First-principles data

formula	symmetry	case	functional	remark	result
m-HfO2	-	La(Hf)-Si(Hf) associate, charge 0, spin 1/2, about C1 symmetry, nucleus: Hf with 7 O at 2.04 to 2.23 Å, 2.17 Å from the atom with the most spin	HSE06 hybrid DFT	a lower, rearranged state exists; the isotropic part lacks core polarization	hafnium-177 hyperfine interaction tensor eigenvalue closest to zero -9.44 MHz; intermediate-magnitude principal value of the ¹⁷⁷Hf hyperfine tensor -9.67 MHz; ¹⁷⁷Hf principal hyperfine coupling constant (largest in magnitude) -11.1 MHz
outward F diffusion at TaSi2(10-12) (Si-terminated)	-	5 F* per cell, areal density 4.9 nm⁻², weakest-binding F emerging from its minimum-energy site ≤ 2.15 Å deep to its minimum-energy surface site, other F* staying adsorbed	BEEF-vdW + harmonic transition-state theory on rescaled rev-vdW-DF2 geometries and vibrations	not checked against measurements; a host atom moved far off its site	log10 k (k in s⁻¹) at 200 °C 9.5; log10 k (k in s⁻¹) at 300 °C 10.1; log10 k (k in s⁻¹) at 400 °C 10.5
interstitial O near the interface of SiO2 on Si(111)	-	0.5 Å into the Si from interface 2, bonded to 2 Si at charge 0, bonded to 2 Si at charge -2	HSE06 hybrid DFT	one site in one model; its depth differs with its charge	M_tot (spin) for charge state -2 0.00 μ_B; nearest-neighbour distance of the O atom (O–Si), q = -2 1.656 Å; intrinsic atomic orbital charge, O atom, q = -2 -0.94 e
NiSi	Pnma	freestanding [001]-oriented nanowire, 1.51 nm in diameter,, 84 atoms/cell, cell formula Ni42Si42	r2SCAN meta-GGA	this method missed its lab check on elements' work functions; partly reconstructed from the ideal cut	work function Φ 4.63 eV